Calculations on a free-standing (112) film of 8 cation layers cut from tetragonal (P42/nmc) Hf0.5Zr0.5O2 (indexed on a 3.6 × 3.6 × 5.2 Å cell, Hf and Zr in alternate planes, with 5 H2O taken up on each face per 37 Å² cell) with one-shot HSE06 on r2SCAN+rVV10 orbitals and geometries (remark: the same calculation in r2SCAN+rVV10 missed its lab check; the film left that phase as it relaxed, and what it became depends on the search; rough, as the bare film leaves this phase) yield an energy of adsorption on the initially bare film, per H2O (negative when energetically favoured) of -1.045 eV.
With RPBE-D3//r2SCAN+rVV10, we obtain for SiF4 precursor or reactant on an unpassivated α-Al2O3(0001) surface (coverage 0.73 per nm², intact) (remark: not checked against measurements; partly dissociated, with a bond stretched by over 18%; a bond of the surface opens) an E_ads (negative for stable adsorption) of -1.83 eV.
Calculations on a free-standing (112) film of 7 cation layers cut from tetragonal (P42/nmc) HfO2 (indexed on a 3.6 × 3.6 × 5.2 Å cell, bare) with r2SCAN+rVV10 (remark: this method missed its lab check; the film left that phase as it relaxed, and what it became depends on the search) yield a cation interlayer relaxation Δd_1,2 vs. bulk (counted from the higher-E_vac surface) of -18.4 %, a cation interlayer relaxation Δd_2,3 vs. bulk (counted from the higher-E_vac surface) of 14.9 %, a cation interlayer relaxation Δd_3,4 vs. bulk (counted from the higher-E_vac surface) of 0.4 %, a cation interlayer relaxation Δd_4,5 vs. bulk (counted from the higher-E_vac surface) of -5.3 %, a cation interlayer relaxation Δd_5,6 vs. bulk (counted from the higher-E_vac surface) of 16.6 % and a cation interlayer relaxation Δd_6,7 vs. bulk (counted from the higher-E_vac surface) of -19.5 %.
Calculations on an O atom (bonded to 2 In and 1 Ga at 1.88 to 2.19 Å) in amorphous In-Ga-Zn oxide (In:Ga:Zn = 3:1:1) (defect-free, quenched sample 3) with DFT-r2SCAN (remark: such values missed their lab check; a learned potential made the glass; the sign means little, as η is near 1) yield a NQCC C_Q for ¹⁷O of -3.15 MHz and a η (EFG) of 0.91.
Calculations on Pca2₁ Hf0.25Zr0.75O2 with 6.25% Ba on cation sites, compensated by vacancies on 3.12% of O sites (stress-free, one quasi-random Zr23Hf7Ba2O62 cell) with DFT-HSE06 (remark: not checked against measurements) yield a mean electronic dielectric constant of 4.55.
Calculations on Zr on Si's site in α-Si3N4 (P31c) (on the 6c site with 4 N neighbours at a mean 1.74 Å) with DD-RSH-CAM yield a ZPL energy for hole capture by the -1 charge state of 5.62 eV, a structural relaxation energy after a defect of charge -1 captures a hole of 0.86 eV, an average phonon energy for hole capture in charge state -1 of 91 meV, a Huang–Rhys factor S (lower bound, hole capture, q = -1) of 9.5, a ΔEb (classical, nonradiative hole capture, q = -1) of 6.57 eV and a peak photon energy emitted if hole capture by the -1 charge state is radiative of 4.76 eV.
Calculations on a Ni interstitial defect in wurtzite gallium(III) nitride (charge +2, spin 1, about C3v symmetry, nucleus: Ni with 6 N at 2.08 to 2.33 Å and 6 Ga at 2.29 to 2.63 Å, part of the defect and with the most spin) with r2SCAN on HSE06 geometries (remark: transition-metal guests' couplings missed their lab check; much of the isotropic part may be the PAW potential's error; the orbital term is left out, and may be large) yield an isotropic ⁶¹Ni hyperfine interaction of 54.5 MHz.
With r2SCAN+rVV10, we obtain for ferroelectric t-BaTiO3(001) (P4mm) between (001)-oriented platinum plates with no voltage across them (17 cation planes thick, ending in TiO2, fcc Pt strained to fit the film, abrupt single-domain model, planes counted from the interface that the polarization points away from) (remark: not checked against measurements) a N(EF) in cation plane 13 of 0.14 per eV per cation, a N(EF) in cation plane 14 of 0.0026 per eV per cation, a N(EF) in cation plane 15 of 0.25 per eV per cation, a N(EF) in cation plane 16 of 0.014 per eV per cation and a N(EF) in cation plane 17 of 0.18 per eV per cation.
With RPBE//r2SCAN+rVV10, we obtain for the reaction N-H* + ZrCl4 → N-ZrCl3* + HCl (first ligand exchange) on α-cristobalite SiO2(101) with a surface NH2 density of 4.9 nm⁻² (1.63 nm² cell) (remark: not checked against measurements; the surface is metastable, as it has a lower form) an energy of adsorption of the unreacted species (exothermic taken as negative) of -0.04 eV, an E_rxn (non-interacting reactants to non-interacting products) of 0.77 eV, a ΔE (separated reactants → adsorbed products, before desorption) of 0.92 eV and a volatile by-product desorption energy of -0.15 eV.
With a collision-limit estimate on ωB97M-V//PBE0-D3(BJ), we obtain for the gas-phase reaction GeCl2(NH2)2 → GeCl2(NH2) + NH2 (remark: not checked against measurements) a log10 of the upper limit to the high-pressure-limit rate constant (s⁻¹) at 200 °C of -20.3, a log10 of the upper limit to the high-pressure-limit rate constant (s⁻¹) at 300 °C of -13.5 and a log10 of the upper limit to the high-pressure-limit rate constant (s⁻¹) at 400 °C of -8.8.
With PBEsol ΔSCF on r2SCAN+rVV10 geometries, we obtain for a C atom (bonded to H and 2 C, and to Mo of the surface; C-C 1.44 to 1.46 Å, C-surface Mo 2.46 Å) of intact adsorbed PhSH on bare Mo(110) (coverage 0.89 per nm²) (remark: its lab check passed, but had no case like this; at best metastable, as a reacted form is lower) a C 1s core-level binding energy relative to EF (calibrated against one experimental peak) of 284.96 eV.
Calculations on a vacant Al site in monoclinic AuAl (P2_1/m, No. 11) (the 2e Al site whose nearest neighbor is Au at 2.61 Å, cell with β = 92°) with PBEsol + dilute-defect thermodynamics (remark: not checked against measurements) yield an effective defect formation energy in the stoichiometric compound at low temperature of 1.05 eV.
With ωB97M-V/SMD//B3LYP-D4 with no outer waters, we obtain for the aqueous equilibrium [Sb(OH)6]⁻ + H2O2 ⇌ [Sb(HO2)(OH)5]⁻ + H2O (ligand, in any protonation state: peroxide) (remark: not checked against measurements, and ωB97M-V/SMD's mean absolute error on binding constants is 8.1 log units) a common logarithm of the reaction equilibrium constant at 25 °C of -0.3 and a standard Gibbs energy of reaction (ΔrG°) at 25 °C of 1.6 kJ/mol.
With ωB97M-V//ωB97X-D3(BJ), we obtain for Mo⁻ formation from gaseous Mo(NH3) by electron attachment with loss of neutral NH3 (remark: not checked against measurements; a ground state's spin is unsure) a thermochemical threshold Eth(0 K) of -0.42 eV.
Calculations on an O atom (bonded to 2 Ga and 1 Zn; 3.49 Å from the defect) at interstitial H (charge +1; as a hydroxyl; nearest metals In at 2.3 Å, Zn at 2.4 Å, Zn at 2.4 Å, Ga at 2.7 Å and In at 2.8 Å) in a-InGaZnO4 (cooling rate 3 K/ps) with DFT-r2SCAN (remark: not checked against measurements; a learned potential made the glass; includes a lasting rearrangement of the glass; without the cell's charged background, about 0.2 eV higher per unit of positive charge; with the core hole its sign may differ) yield an O 1s binding energy shift in the initial-state approximation, relative to the O mean in the pristine film of 0.25 eV and an initial-state ΔBE(O 1s) vs. the same atom without the defect of 0.02 eV.
With CCSD(T)//ωB97X-D3(BJ), we obtain for the gas-phase dissociation GaMe(SiMe3) → Ga(SiMe3) + CH3 (remark: not checked against measurements) a BDE(0 K) of 1.77 eV.
With PBE0-D3(BJ)//ωB97X-D3(BJ), we obtain for gaseous MoO2(NMe2)⁻ (singlet, anion of: (dimethylamido)dioxomolybdenum) a ΔE(singlet → triplet) excluding zero-point energy of 0.18 eV.
Calculations on an S atom (bonded to C, and to Si of the surface) of intact adsorbed COS on clean CoSi2(111) surface with Si–Co–Si trilayer termination (coverage 0.91 per nm²) with PBEsol ΔSCF on r2SCAN+rVV10 geometries (remark: not checked against measurements; at best metastable, as a reacted form is lower) yield a BE(S 2p3/2) + Φ(adsorbate-free surface) − BE(S 2p3/2, S bonded to C in COS gas) of -3.52 eV.
With HSE06 + Boltzmann transport with a constant mean free path, we obtain for Pd2Ga (Pnma) (r2SCAN structure, axes b < a < c) (remark: not checked against measurements) a transverse Lorentz-force magnetoresistance Δρ/ρ (mean over three axes, B × MFP = 100 T nm) of 1.8 %, a transverse Lorentz-force magnetoresistance Δρ/ρ (mean over three axes, B × MFP = 1000 T nm) of 47 %, a longitudinal orbital magnetoresistance Δρ/ρ at Bℓ = 100 T nm, averaged over three axes of 0.96 % and a longitudinal orbital magnetoresistance Δρ/ρ at Bℓ = 1000 T nm, averaged over three axes of 19 %.
Calculations on ZnEt2 adsorbed on 4H-SiC(0001), with one OH on each top Si atom (coverage 0.56 per nm², intact) with r2SCAN+rVV10 (remark: an idealized termination) yield a deformation energy of the substrate of 0.01 eV, an adsorbate distortion energy of 0.01 eV, an interaction energy of the deformed adsorbate and surface of -0.53 eV and a nonlocal dispersion contribution to the adsorption energy of -0.34 eV.
With r2SCAN with semicore states, we obtain for a Ga atom (bonded to 5 O at 1.85 to 2.04 Å) in amorphous InGaZnO_x (In/Ga/Zn molar ratio 1/3/2) (defect-free, quenched sample 3) (remark: such values missed their lab check; a learned potential made the glass) a ⁷¹Ga quadrupolar coupling constant C_Q of -23.8 MHz.
With rev-vdW-DF2//r2SCAN+rVV10, we obtain for the reaction H(surface) + 1/2 Br2(g) → Br(surface) + 1/2 H2(g) on H-terminated Si(100)-(2×1), one H per dimer atom, after substituting Br for 1.7 H per nm² (1.18 nm² cell) (remark: r2SCAN+rVV10 missed its lab check on metals) a mean differential reaction energy over the range from zero to this coverage of -1.36 eV.
Calculations on Cp adsorbed on Si-terminated NbSi2(10-12) with optB88-vdW//rev-vdW-DF2 (remark: the same calculation in rev-vdW-DF2 missed its lab check) yield a formation energy ΔEf with respect to gaseous CH4 and H2 of 5.09 eV.
Calculations on an O vacancy close to the interface between SiO2 and 4H-SiC(11-20) (0.6 Å into the amorphous SiO2 from interface 1, at a site bonded to 2 Si) with DFT-HSE06 (remark: one site in one model) yield a total spin magnetisation in charge state +1 of 1 μB, a nearest Si–Si spacing across the vacancy for q = +1 of 2.73 Å and a largest local magnetic moment by Hirshfeld analysis, on Si, charge state +1 of 0.22 μB.
Calculations on the gas-phase reaction Al(NMe2)2(OiPr) → Al(NMe2)2 + OiPr with ωB97M(2)//PBE0-D3(BJ) (remark: not checked against measurements) yield a DH_298 (bond dissociation enthalpy) of 487.6 kJ/mol.
Calculations on adsorbed CH3CH2CH2 on the Si-terminated (011) surface of MnP-type RhSi (axis convention b < a < c) with r2SCAN+rVV10//rev-vdW-DF2 (remark: the same calculation in rev-vdW-DF2 missed its lab check) yield a formation energy ΔEf with respect to gaseous CH4 and H2 of 1.06 eV.
With DFT-PBEsol, we obtain for tetragonal (P42/nmc) Hf0.5Zr0.5O2 (clamped to the polar phase's (001) plane at -1% biaxial strain, in its own lowest orientation, one quasi-random Hf16Zr16O64 cell) (remark: not checked against measurements) a shortest axis of the pseudocubic unit cell of 4.984 Å, a second-longest pseudocubic lattice parameter of 5.075 Å and a longest pseudocubic lattice constant of 5.190 Å.
Calculations on the gas-phase reaction HCl + cyclo[OSiH2OSiH2OSiH2] → HOSiH2OSiH2OSiH2Cl (second reactant: a molecular model of a siloxane ring of three Si; surface modeled: silica) with r2SCAN-D4//ωB97X-D3(BJ) (remark: not checked against measurements) yield a heat of reaction ΔH at 298 K of -10.2 kJ/mol.
Calculations on an In atom (bonded to 5 O; 2.75 Å from the defect) at an O vacancy holding two H (charge +2; as one H on metal and a hydroxyl; the missing O was bonded to 3 In; nearest metals In at 1.8 Å, In at 2.3 Å, In at 2.3 Å, In at 3.2 Å and In at 3.6 Å) in amorphous InGaZnO_x (In/Ga/Zn molar ratio 10/1/1) with DFT-r2SCAN (remark: such values missed their lab check, which had only other elements; a learned potential made the glass) yield a C_Q (e²qQ/h) of ¹¹⁵In of 108 MHz and a η (EFG) of 0.31.
With DFT-r2SCAN, we obtain for an O atom (bonded to 1 In and 2 Ga; 2.89 Å from the defect) at interstitial H (charge +1; as a hydroxyl; nearest metals Ga at 2.3 Å, Ga at 2.3 Å, Ga at 2.5 Å, Ga at 2.9 Å and In at 3.2 Å) in indium gallium oxide (amorphous, 1 In per 1 Ga) (remark: such values missed their lab check; a learned potential made the glass) a NQCC C_Q for ¹⁷O of 5.42 MHz and a η (EFG) of 0.87.
With rev-vdW-DF2//r2SCAN+rVV10, we obtain for the reaction RuCpEt(CO)2 → Ru(C5H5)Et(CO)* + CO* (RuCpEt(CO)2 = dicarbonyl(cyclopentadienyl)(ethyl)ruthenium) at a full inhibitor layer of aniline (bound by aniline → C6H6N* + ½ H2; 1.9 per nm²), less one molecule per cell, on bare Ru(0001) (1.57 nm² cell) (remark: not checked against measurements) a transition-state energy referenced to the reactants at infinite separation of -2.54 eV, an energy barrier with respect to the adsorbed state of 0.17 eV, a ΔE‡ shift of the TS level by the inhibitor (inhibited − uninhibited, best site on each) of 0.11 eV and a reaction energy to the adsorbed products, relative to the separated reactants of -3.06 eV.
With rev-vdW-DF2//r2SCAN+rVV10, we obtain for the reaction Y(CH3)3* → Y vacancy + Y(CH3)3(g) at a top Y atom (originally bonded to 3 O and 3 F) on fluorinated (111) surface of cubic bixbyite Y2O3, 3.1 F atoms/nm² (1.94 nm² cell) (remark: not checked against measurements; a state may be metastable) an energy cost of releasing the etch product from the surface into the gas phase of 6.95 eV.